First-principles data

Sn2SSe3 in P21/m by r2SCAN+D3(BJ) -> a-axis lattice constant 8.977 Å, lattice parameter b 3.788 Å, lattice constant c 9.041 Å, theoretical density 5.478 g/cc, mean nearest-neighbour distance 2.640 Å, conventional unit cell angle β 93.20 °
CsCd$_4$P$_3$(11-20) slab in R-3m, 4.3 Å film by DFT (PBEsol) -> E$_{vac}$ − E$_{CBM}$ 2.2 eV